Simulation summary

Crystal  Symmetry  Case  Method  Work function Φ [eV]
ZrZn4  Fm-3m  (100) surface  DFT (r2SCAN)  4.00
Ba2Sr3NiCu4 (010)  Cmcm  -  DFT (r2SCAN)  2.22
Pt2SnSi  P21/m  (001) surface  DFT (PBEsol)  4.38
PbLu4Se3  I4/mmm  (100) surface  r²SCAN+rVV10  3.26
Ca2Zr4C3O3 (001)  P21/m  -  DFT (r2SCAN)  2.36
LaPt3 (221)  Pm-3m  -  DFT (r2SCAN)  3.89
Zr6O2N  P-31m  (10-10) surface  DFT (r2SCAN)  3.10
YCoSi2 (10-13)  P63/mmc  no spin  DFT (r2SCAN)  3.98
PtTe8 (0001)  R-3  -  r²SCAN+rVV10  4.88
KCa2Au4 (001)  I4/mmm  -  DFT (PBEsol)  1.57
CuAl2-type dimolybdenum boride (112)  -  -  DFT (r2SCAN)  3.87
Rh2TiAl  I4/mmm  (100) surface  DFT (r2SCAN)  4.45
Ta4SiC3 (10-12)  P63/mmc  -  DFT (r2SCAN)  3.84
ScNi4Si (11-24)  P63/mmc  no spin  DFT (r2SCAN)  4.33
Co3GaB (110)  Pm-3m  -  DFT (r2SCAN)  4.10
LiTiTa3N5 (112)  Cmcm  -  DFT (r2SCAN)  3.29
SrCu9Al4  I4/mcm  (001) surface  DFT (r2SCAN)  3.44
Zr3H5 (010)  C2/m  -  DFT (r2SCAN)  2.82
La4Ge3 (100)  I-43d  -  r²SCAN+rVV10  2.10
Mg8Bi7 (10-11)  P-3m1  -  r²SCAN+rVV10  4.13
Fe9Ga (211)  P4/m  -  DFT (r2SCAN)  4.02
CuMnS2 (120)  Pna21  -  DFT (r2SCAN)  5.79
LiLaPd6B (101)  P42/mmc  -  DFT (r2SCAN)  4.04
Zr2VAl3 (201)  Cmcm  -  DFT (r2SCAN)  4.08
HfZr2P  P42/n  (120) surface  DFT (r2SCAN)  3.53
BaCaScGaSnO3 (201)  P4/nmm  -  DFT (r2SCAN)  2.41
Sc2Zr2Tl4C3 (0001)  P-3m1  -  DFT (r2SCAN)  4.05
Ti2CoAl3 (12-32)  R-3m  -  DFT (r2SCAN)  4.12
Mn3Cu (103)  P4/nmm  -  DFT (r2SCAN)  4.11
Zr2RhPt7  Cmmm  (151) surface  DFT (r2SCAN)  5.01
Zr3Pt2CuIn2Sb  I-4m2  (100) surface  DFT (r2SCAN)  3.96
TaNi (011)  Pmma  -  DFT (r2SCAN)  4.44